AlN(10-10), with one NH2 on each top Al and one H on each top N, after replacing 2.2 NH2 per nm² by F, in-plane supercell area: 0.93 nm2 | HSE06//r²SCAN+rVV10 | vacuum-level shift ΔE_vac from the unmodified surface, with the slab-interior potential as reference 0.62 eV
fluorinated bixbyite In2O3 (111) surface, 3.4 bridging fluorine atoms per nm², after replacing 1.7 O per nm² by 2 F each, in-plane supercell area: 1.78 nm2 | HSE06//r²SCAN+rVV10 | vacuum-level shift ΔE_vac from the unmodified surface, with the slab-interior potential as reference 0.25 eV
α-quartz SiO2(0001), 9.7 geminal silanols/nm², after 0.7 OH/nm² were exchanged for Cl, in-plane supercell area: 1.44 nm2 | RPBE//r²SCAN+rVV10 | vacuum-level shift ΔE_vac from the unmodified surface, with the slab-interior potential as reference 0.00 eV
Si(111)-H surface (one H on each top Si atom) at an adsorbed HCl coverage of 5.2 per nm², in-plane supercell area: 1.15 nm2 | HSE06//r²SCAN+rVV10 (remark: a rebuilt layer, which a real surface needn't reach; r2SCAN+rVV10 missed its lab check on level shifts) | vacuum-level shift ΔE_vac from the unmodified surface, with the slab-interior potential as reference 0.68 eV
initially clean amorphous HfO2 with 2.5 O atoms per nm² each replaced by 2 F, in-plane supercell area: 1.20 nm2 | rev-vdW-DF2//r²SCAN+rVV10 (remark: a rebuilt layer, which a real surface needn't reach; one patch of a glass that a learned potential made) | vacuum-level shift ΔE_vac from the unmodified surface, with the slab-interior potential as reference 0.16 eV
hydroxylated monoclinic ZrO2(-111) with a bridging OH coverage of 4.5 per nm², in which 0.8 OH per nm² have been replaced by F, in-plane supercell area: 1.33 nm2 | r²SCAN+rVV10 | vacuum-level shift ΔE_vac from the unmodified surface, with the slab-interior potential as reference 0.33 eV
Cl-substituted hydroxylated α-Al2O3(0001), initially 15.3 bridging OH per nm², with 5.1 per nm² of them replaced by Cl, in-plane supercell area: 1.37 nm2 | rev-vdW-DF2//r²SCAN+rVV10 (remark: a rebuilt layer, which a real surface needn't reach) | vacuum-level shift ΔE_vac from the unmodified surface, with the slab-interior potential as reference 2.54 eV
initially bare wurtzite ZnO(10-10) after substitution of 1.5 O/nm² by S, in-plane supercell area: 1.34 nm2 | RPBE//r²SCAN+rVV10 | vacuum-level shift ΔE_vac from the unmodified surface, with the slab-interior potential as reference 0.24 eV
initially bare β-Si3N4(10-10), after replacing 3.0 N per nm² by 3 F each, 1.32 nm² cell | r²SCAN+rVV10 (remark: a rebuilt layer, which a real surface needn't reach) | vacuum-level shift ΔE_vac from the unmodified surface, with the slab-interior potential as reference 0.78 eV
initially bare anatase TiO2(101), after adsorbing 5.2 HBr per nm², 1.16 nm² cell | rev-vdW-DF2//r²SCAN+rVV10 | vacuum-level shift ΔE_vac from the unmodified surface, with the slab-interior potential as reference 0.66 eV
Si0.5Ge0.5(100), with OH on each dimer's Si and H on its Ge, on alternate sides of the row, after replacing 3.3 OH per nm² by F, 1.23 nm² cell | HSE06//r²SCAN+rVV10 (remark: one random arrangement of the alloy; r2SCAN+rVV10 missed its lab check on level shifts) | vacuum-level shift ΔE_vac from the unmodified surface, with the slab-interior potential as reference 1.03 eV